With HSE06 on r²SCAN geometries, we obtain for an O atom (neighbours Ga at 1.91 Å (which has 4 O), Zn at 2.02 Å (4 O), In at 2.18 Å (4 O), In at 2.21 Å (5 O); 3.13 Å from the defect) at an O vacancy with one H 3.1 Å away (charge 0; as H on metal; the missing O was bonded to 1 In, 1 Ga and 1 Zn; the metals nearest to the vacant site are In at 1.7 Å, Zn at 2.2 Å, Zn at 3.2 Å, In at 3.4 Å and Ga at 3.4 Å) in a-InGaZnO₄ at a low density of 4.75 g/cm³ (remark: not checked against measurements; a learned potential made the glass; this form is never the stable one in HSE06) a contact hyperfine parameter for O-17 of -63.9 MHz, a ¹⁷O hyperfine tensor eigenvalue closest to zero of -52.7 MHz, a ¹⁷O hyperfine coupling Ayy (intermediate-magnitude principal value) of -53.1 MHz and a largest-magnitude principal component of the oxygen-17 hyperfine interaction of -86.0 MHz. Calculations on an O atom (neighbours Ga at 1.86 Å (which has 4 O), Ga at 1.99 Å (3 O), Ga at 2.15 Å (5 O), Ga at 2.20 Å (5 O); 3.99 Å from the defect) at an O vacancy holding one H (charge 0; as H on metal; the missing O was bonded to 2 Ga and 1 Zn; nearest metals Ga at 1.6 Å, Zn at 2.1 Å, Ga at 2.8 Å, Ga at 3.1 Å and Ga at 3.2 Å) in amorphous Ga-Zn mixed oxide with a molar Ga-to-Zn ratio of 5:1 with LAK on r²SCAN geometries (remark: not checked against measurements; a learned potential made the glass; this form is never the stable one in HSE06) yield a contact hyperfine parameter for O-17 of -84.0 MHz, a ¹⁷O hyperfine tensor eigenvalue closest to zero of -74.0 MHz, a ¹⁷O hyperfine coupling Ayy (intermediate-magnitude principal value) of -74.0 MHz and a largest-magnitude principal component of the oxygen-17 hyperfine interaction of -103 MHz. With r2SCAN, we obtain for an O atom (neighbours Ga at 1.86 Å (which has 3 O), Ga at 1.89 Å (4 O), Ga at 1.93 Å (4 O); 3.22 Å from the defect) at an O vacancy with one H 3.0 Å away (charge 0; as a hydroxyl; the missing O was bonded to 1 In and 2 Ga; the metals nearest to the vacant site are Ga at 1.4 Å, In at 1.7 Å, Ga at 1.7 Å, Ga at 3.3 Å and Ga at 3.4 Å) in amorphous multicomponent oxide with In, Ga and Zn cations in a mole ratio of 1:4:1 (remark: not checked against measurements; a learned potential made the glass; it may ionize in a larger cell) a contact hyperfine parameter for O-17 of -120 MHz, a ¹⁷O hyperfine tensor eigenvalue closest to zero of -113 MHz, a ¹⁷O hyperfine coupling Ayy (intermediate-magnitude principal value) of -114 MHz and a largest-magnitude principal component of the oxygen-17 hyperfine interaction of -133 MHz. With HSE06 on r²SCAN geometries, we obtain for an O atom (neighbours Zn at 1.95 Å (which has 5 O), Zn at 1.97 Å (4 O), Zn at 2.00 Å (5 O), In at 2.14 Å (6 O); 3.02 Å from the defect) at an O vacancy with one H 2.7 Å away (charge 0; as H on metal; the missing O was bonded to 1 In and 3 Zn; the metals nearest to the vacant site are Zn at 1.8 Å, Zn at 1.9 Å, Zn at 1.9 Å, In at 2.6 Å and In at 2.9 Å) in amorphous In-Zn mixed oxide with a molar In-to-Zn ratio of 1:2 (remark: not checked against measurements; a learned potential made the glass; it may ionize in a larger cell; this form is never the stable one in HSE06) a contact hyperfine parameter for O-17 of -33.7 MHz, a ¹⁷O hyperfine tensor eigenvalue closest to zero of -27.0 MHz, a ¹⁷O hyperfine coupling Ayy (intermediate-magnitude principal value) of -27.1 MHz and a largest-magnitude principal component of the oxygen-17 hyperfine interaction of -47.1 MHz. With HSE06 on r²SCAN geometries, we obtain for an O atom (neighbours In at 2.12 Å (which has 4 O), In at 2.26 Å (4 O), In at 2.30 Å (6 O), In at 2.43 Å (6 O); 2.53 Å from the defect) at an O vacancy holding one H (charge 0; as H on metal; the missing O was bonded to 2 In and 2 Zn; nearest metals Zn at 1.9 Å, In at 2.0 Å, In at 2.0 Å, Zn at 2.3 Å and Zn at 3.1 Å) in amorphous multicomponent oxide with In, Ga and Zn cations in a mole ratio of 5:1:6 (remark: not checked against measurements; a learned potential made the glass; it may ionize in a larger cell; this form is never the stable one in HSE06) a contact hyperfine parameter for O-17 of -40.9 MHz, a ¹⁷O hyperfine tensor eigenvalue closest to zero of -29.3 MHz, a ¹⁷O hyperfine coupling Ayy (intermediate-magnitude principal value) of -29.6 MHz and a largest-magnitude principal component of the oxygen-17 hyperfine interaction of -63.9 MHz. With HSE06 on r²SCAN geometries, we obtain for an O atom (neighbours Ga at 2.07 Å (which has 5 O), In at 2.17 Å (6 O), In at 2.20 Å (6 O), In at 2.34 Å (4 O); 4.18 Å from the defect) at an O vacancy holding one H (charge 0; as H on metal; the missing O was bonded to 1 In and 2 Ga; nearest metals In at 2.1 Å, Ga at 2.1 Å, Ga at 2.2 Å, Ga at 3.1 Å and In at 3.4 Å) in amorphous In-Ga mixed oxide with a molar In-to-Ga ratio of 1:1 (remark: not checked against measurements; a learned potential made the glass; this form is never the stable one in HSE06) a contact hyperfine parameter for O-17 of -85.0 MHz, a ¹⁷O hyperfine tensor eigenvalue closest to zero of -74.0 MHz, a ¹⁷O hyperfine coupling Ayy (intermediate-magnitude principal value) of -74.0 MHz and a largest-magnitude principal component of the oxygen-17 hyperfine interaction of -107 MHz. With r2SCAN, we obtain for an O atom (neighbours Ga at 1.82 Å (which has 3 O), Zn at 1.87 Å (4 O), Zn at 1.95 Å (4 O); 3.23 Å from the defect) at an O vacancy with one H 3.4 Å away (charge 0; as H on metal; the missing O was bonded to 1 Ga and 3 Zn; the metals nearest to the vacant site are Zn at 1.8 Å, Ga at 1.8 Å, Zn at 2.9 Å, Zn at 3.4 Å and Zn at 3.4 Å) in amorphous multicomponent oxide with In, Ga and Zn cations in a mole ratio of 1:1:2 (remark: not checked against measurements; a learned potential made the glass; this form is never the stable one in HSE06) a contact hyperfine parameter for O-17 of -46.6 MHz, a ¹⁷O hyperfine tensor eigenvalue closest to zero of -28.0 MHz, a ¹⁷O hyperfine coupling Ayy (intermediate-magnitude principal value) of -28.8 MHz and a largest-magnitude principal component of the oxygen-17 hyperfine interaction of -83.1 MHz. With LAK on r²SCAN geometries, we obtain for an O atom (neighbours Ga at 1.82 Å (which has 4 O), Ga at 2.04 Å (6 O), In at 2.17 Å (4 O); 4.14 Å from the defect) at an O vacancy holding one H (charge 0; as H on metal; the missing O was bonded to 2 In and 2 Zn; nearest metals Zn at 1.9 Å, In at 2.3 Å, In at 2.3 Å, Zn at 2.5 Å and Zn at 3.1 Å) in amorphous multicomponent oxide with In, Ga and Zn cations in a mole ratio of 3:1:1 (remark: not checked against measurements; a learned potential made the glass; it may ionize in a larger cell; this form is never the stable one in HSE06) a contact hyperfine parameter for O-17 of -87.0 MHz, a ¹⁷O hyperfine tensor eigenvalue closest to zero of -76.0 MHz, a ¹⁷O hyperfine coupling Ayy (intermediate-magnitude principal value) of -77.0 MHz and a largest-magnitude principal component of the oxygen-17 hyperfine interaction of -109 MHz. Calculations on an O atom (neighbours In at 2.21 Å (which has 6 O), In at 2.28 Å (6 O), In at 2.30 Å (5 O), In at 2.32 Å (4 O); 2.46 Å from the defect) at an O vacancy with one H 3.3 Å away (charge 0; as H on metal; the missing O was bonded to 3 In; the metals nearest to the vacant site are In at 1.6 Å, In at 2.1 Å, In at 2.4 Å, In at 3.1 Å and In at 3.8 Å) in amorphous In2O3 with HSE06 on r²SCAN geometries (remark: not checked against measurements; a learned potential made the glass; this form is never the stable one in HSE06) yield a contact hyperfine parameter for O-17 of -42.3 MHz, a ¹⁷O hyperfine tensor eigenvalue closest to zero of -31.0 MHz, a ¹⁷O hyperfine coupling Ayy (intermediate-magnitude principal value) of -31.5 MHz and a largest-magnitude principal component of the oxygen-17 hyperfine interaction of -64.5 MHz. With LAK on r²SCAN geometries, we obtain for an O atom (neighbours Ga at 1.83 Å (which has 3 O), Ga at 1.88 Å (4 O), Ga at 2.00 Å (5 O); 2.79 Å from the defect) at an O vacancy (charge +1; the missing O was bonded to 3 Ga; nearest metals Ga at 1.8 Å, Ga at 1.9 Å, Ga at 2.2 Å, Zn at 2.8 Å and Ga at 3.5 Å) in amorphous multicomponent oxide with In, Ga and Zn cations in a mole ratio of 1:2:1 (remark: not checked against measurements; a learned potential made the glass; this form is never the stable one in HSE06) a contact hyperfine parameter for O-17 of -55.3 MHz, a ¹⁷O hyperfine tensor eigenvalue closest to zero of -43.4 MHz, a ¹⁷O hyperfine coupling Ayy (intermediate-magnitude principal value) of -43.8 MHz and a largest-magnitude principal component of the oxygen-17 hyperfine interaction of -78.7 MHz. Calculations on an O atom (neighbours Zn at 1.94 Å (which has 4 O), In at 2.05 Å (4 O), In at 2.12 Å (5 O); 2.82 Å from the defect) at an O vacancy with one H 3.2 Å away (charge 0; as H on metal; the missing O was bonded to 2 Ga and 1 Zn; the metals nearest to the vacant site are Ga at 1.8 Å, In at 1.9 Å, Zn at 1.9 Å, Ga at 3.2 Å and Ga at 3.3 Å) in amorphous multicomponent oxide with In, Ga and Zn cations in a mole ratio of 2:1:1 with r2SCAN (remark: not checked against measurements; a learned potential made the glass; this form is never the stable one in HSE06) yield a contact hyperfine parameter for O-17 of -67.0 MHz, a ¹⁷O hyperfine tensor eigenvalue closest to zero of -50.0 MHz, a ¹⁷O hyperfine coupling Ayy (intermediate-magnitude principal value) of -50.0 MHz and a largest-magnitude principal component of the oxygen-17 hyperfine interaction of -99.0 MHz. Calculations on an O atom (neighbours Ga at 1.83 Å (which has 4 O), Ga at 1.84 Å (4 O), In at 2.16 Å (4 O); 3.11 Å from the defect) at an O vacancy holding one H (charge 0; as H on metal; the missing O was bonded to 1 In and 2 Ga; nearest metals Ga at 1.7 Å, In at 2.1 Å, Ga at 2.4 Å, In at 3.0 Å and Ga at 3.6 Å) in amorphous In-Ga mixed oxide with a molar In-to-Ga ratio of 1:2 with r2SCAN (remark: not checked against measurements; a learned potential made the glass; it may ionize in a larger cell; this form is never the stable one in HSE06) yield a contact hyperfine parameter for O-17 of -55.1 MHz, a ¹⁷O hyperfine tensor eigenvalue closest to zero of -48.5 MHz, a ¹⁷O hyperfine coupling Ayy (intermediate-magnitude principal value) of -48.6 MHz and a largest-magnitude principal component of the oxygen-17 hyperfine interaction of -68.0 MHz.